First-principles data

## Pb<sub>2</sub>O<sub>3</sub> (R-3), point defect Ge<sub>Pb</sub> (6-fold site), 1/16 substitution
r²SCAN-L results
remark: doubtful: it includes the strain energy of another functional's geometry
substitution energy: -1.9 eV

## Hf<sub>2</sub>WAlGa<sub>2</sub> (C2/m)
HSE06 hybrid DFT results
longitudinal speed of sound in a polycrystal: 5.027 km/s
transverse speed of sound in a polycrystal: 2.935 km/s
elastic Debye temperature: 375.2 K

## In<sub>2</sub>GaAl<sub>4</sub>P<sub>7</sub> (Imm2)
r2SCAN meta-GGA results
lattice constant a: 3.950 Å
lattice constant b: 27.67 Å
lattice constant c: 5.600 Å

## CoPt<sub>5</sub> (Cmmm)
DFT (PBEsol) results
density of states within about 0.2 eV of the Fermi level: 1.312 states/eV per atom
spin polarisation near the Fermi level: -31.07 %
largest spin moment on one atom: 2.071 μB